Simulation summary

compound, space group, system, functional, remark, result
LiMgFeO3, "C2, #5", "Mn substituting for Fe, 1 out of 8", r2SCAN, -, net spin magnetisation per cell 1 Bohr magnetons; largest on-site spin moment 3.992 Bohr magnetons
MgZnSi2O6, "C2/c, #15", "(110)-oriented surface, 12.9 Å thick layer", r2SCAN+rVV10, -, IP 7.31 eV
TaNb2WS8, "R3m, #160", "Cl substituting for S (site 5 of 8), 1 out of 24", rVV10, -, substitution energy E_sub -0.53 eV
La2PdIn2, "C2/m, #12", "(010)-oriented surface, 8.0 Å thick layer", HSE06, -, "near-Fermi-level density of states (DOS, window half-width ≈ 0.2 eV) 0.565 states/eV per atom"
Pb4Sn4S2TeSe5, "Pm, #6", -, vdW-DF3-opt1, -, formation enthalpy -0.51 eV atom⁻¹
U4Re7Si6, "Im-3m, #229", "neutral U vacancy, supercell size: 34 atoms", r2SCAN+D3(BJ), -, "near-Fermi-level density of states (DOS, window half-width ≈ 0.4 eV) 0.772 states/eV per atom"
MgPd3P, "P21/m, #11", "(010)-oriented surface, 5.9 Å thick layer", HSE12s, -, "near-Fermi-level density of states (DOS, window half-width ≈ 0.2 eV) 0.336 states/eV per atom"
CaOBr, -, "Te substituting for Br in a sheet, 1 out of 8", r2SCAN, doubtful, conduction band minimum below the vacuum level 6.06 eV
Ti4CdCu, "Pmmn, #59", -, HSE06, -, "near-Fermi-level density of states (DOS, window half-width ≈ 0.4 eV) 0.474 states/eV per atom"
Sr2CuO2Cl, "R-3m, #166", "F substituting for O, 1 out of 8", r2SCAN, -, unit cell dimension a 4.027 Å; lattice parameter c 27.57 Å; mean dopant–nearest-neighbour distance 2.375 Å; ΔV/V (per-atom volumes) 1.223 %
Ta2VRh3Ni6, "C2/m, #12", -, r2SCAN, -, "near-Fermi-level density of states (DOS, window half-width ≈ 0.4 eV) 0.535 states/eV per atom; spin polarization around the Fermi energy 36.66 %; G_VRH 121.2 GPa; Young's modulus (Voigt–Reuss–Hill average) 312.8 GPa; largest on-site spin moment 0.739 Bohr magnetons; energy relative to the composition-weighted average of VRhNi2 and TaRhNi2 in their P4/mmm forms 4.555 meV atom⁻¹"
TaPt2S3Se3, "P3m1, #156", "neutral S vacancy (site 2 of 3), 36-atom cell, μ_i = μ_i(pure element)", r2SCAN+D3(BJ), -, defect formation energy 2.14 eV